Computed values

Compound & Space group & Case & Method & Result \\
\hline
orthorhombic Ga$_3$AlNAs$_3$ & Pmm2 & lattice fixed to that of Ga$_3$AlNP$_3$ & evGW@r2SCAN & calculated minimum direct band gap 1.128 eV \\
TaMo5 & P4/mmm & - & hybrid DFT (HSE06) & calculated electronic band gap 0.0 eV \\
rhombohedral Ta-Zr-Cr-Mo compound TaZrCrMo$_3$ & R3m & lattice fixed to that of HfZrCrMo$_3$ & DFT-PBEsol & calculated electronic band gap 0.0 eV \\
orthorhombic Ti$_3$VC$_2$N$_2$ & Cmmm & - & AM05 & calculated electronic band gap 0.0 eV \\
Ta5Sn & Cmmm & - & DFT-PBEsol & bulk modulus K 196 GPa \\
orthorhombic Na$_3$AsS$_4$ (sodium tetrathioarsenate) & Pmn2$_1$ & lattice fixed to that of Ag$_3$AsS$_4$ & hybrid DFT (HSE06) & calculated minimum direct band gap 3.029 eV \\
B20 RuGe & - & - & DFT-PBEsol & lowest zone-center optical phonon frequency (negative if imaginary) 118.2 cm-1 \\
orthorhombic magnesium cadmium zinc selenide MgCd$_2$Zn$_2$Se$_5$ & Imm2 & - & WC & electron effective mass 0.10 m_e \\